Simulation summary

Compound & Space group & Theory & Result \\
\hline
trigonal LiLuCu$_2$As$_2$ & P$\bar{3}$m1, No. 164 & r²SCAN & Lu 5d electron count per atom (filled states) 2.2; Lu 4f electron count per atom (filled states) 14; occupied Lu 4f band center relative to the Fermi level -5.93 eV; Cu 3d electron count per atom (filled states) 9.7; occupied Cu 3d band center relative to the Fermi level -3.71 eV; As 4s electron count per atom (filled states) 1.6 \\
Sc5Ge2Se2 & Cmce & r²SCAN & Sc 3d electron count per atom (filled states) 2.0; occupied Sc 3d band center relative to the Fermi level -2.26 eV; Ge 4s electron count per atom (filled states) 1.4; occupied Ge 4s band center relative to the Fermi level -9.11 eV; Ge 4p electron count per atom (filled states) 3.3; occupied Ge 4p band center relative to the Fermi level -2.85 eV \\
tetragonal SrRu$_2$Ga$_2$B & P4/mmm, No. 123 & r²SCAN & B 2p electron count per atom (filled states) 2.3; occupied B 2p band center relative to the Fermi level -3.53 eV \\
tetragonal Hf$_3$CoRu$_2$ & P4/mmm, No. 123 & r²SCAN & Hf 5d electron count per atom (filled states) 3.0; occupied Hf 5d band center relative to the Fermi level -2.82 eV; Co 3d electron count per atom (filled states) 7.7; occupied Co 3d band center relative to the Fermi level -2.42 eV; Ru 4d electron count per atom (filled states) 7.4; occupied Ru 4d band center relative to the Fermi level -2.80 eV \\
tetragonal CoPd$_4$Cu & P4/mmm, No. 123 & r²SCAN & Co 3d electron count per atom (filled states) 7.6; occupied Co 3d band center relative to the Fermi level -2.85 eV; Pd 4d electron count per atom (filled states) 9.3; occupied Pd 4d band center relative to the Fermi level -2.75 eV; Cu 3d electron count per atom (filled states) 9.8; occupied Cu 3d band center relative to the Fermi level -2.20 eV \\
triclinic Fe$_3$F$_8$·2H$_2$O & P$\bar{1}$, No. 2 & r²SCAN+U & F 2p electron count per atom (filled states) 5.7; DOS-weighted average of E − E$_{VBM}$ over occupied F 2p states -5.38 eV \\
monoclinic Ti$_3$Ni$_4$As$_4$ & Pm, No. 6 & r²SCAN & As 4p electron count per atom (filled states) 3.9; occupied As 4p band center relative to the Fermi level -4.55 eV \\
BaAg10In2 & Fmmm & r²SCAN & Ba 5p electron count per atom (filled states) 6.0; occupied Ba 5p band center relative to the Fermi level -13.91 eV; Ag 4d electron count per atom (filled states) 9.9; occupied Ag 4d band center relative to the Fermi level -4.91 eV; In 5s electron count per atom (filled states) 1.3; occupied In 5s band center relative to the Fermi level -6.14 eV \\
monoclinic VO(AsO$_4$) & P2$_1$/c, No. 14 & r²SCAN & O 2p electron count per atom (filled states) 4.8; DOS-weighted average of E − E$_{VBM}$ over occupied O 2p states -2.33 eV \\
Ca2GaSn & Amm2 & r²SCAN & Sn 5p electron count per atom (filled states) 3.7; occupied Sn 5p band center relative to the Fermi level -1.83 eV \\
orthorhombic LiAc$_2$PuS$_5$ & Cmc2$_1$, No. 36 & r²SCAN & Ac 6d electron count per atom (filled states) 1.7; Ac 5f electron count per atom (filled states) 0.4; DOS-weighted average of E − E$_{VBM}$ over occupied Ac 5f states -2.78 eV; Pu 6d electron count per atom (filled states) 2.0; Pu 5f electron count per atom (filled states) 5.3; DOS-weighted average of E − E$_{VBM}$ over occupied Pu 5f states -0.62 eV \\
rhombohedral Tm$_6$ReO$_{12}$ & R$\bar{3}$, No. 148 & r²SCAN & Tm 5d electron count per atom (filled states) 1.2; DOS-weighted average of E − E$_{VBM}$ over occupied Tm 5d states -4.20 eV; Re 5d electron count per atom (filled states) 4.0; DOS-weighted average of E − E$_{VBM}$ over occupied Re 5d states -5.97 eV; O 2p electron count per atom (filled states) 4.9; DOS-weighted average of E − E$_{VBM}$ over occupied O 2p states -3.75 eV \\